Calculated properties

HSE06+BSE predicts that a two-dimensional structure of Cu₂CrS₄ [I4̄2m] (thickness of 2 layers) has a binding energy of the lowest direct exciton of 0.623 eV and an energy of the lowest bright exciton of 1.379 eV. HSE06+BSE predicts that Cs₂MgBr₄ [I4/mmm] has a binding energy of the lowest direct exciton of 0.784 eV, an energy of the lowest bright exciton of 4.321 eV and a refractive index at 589 nm with excitons of 1.906.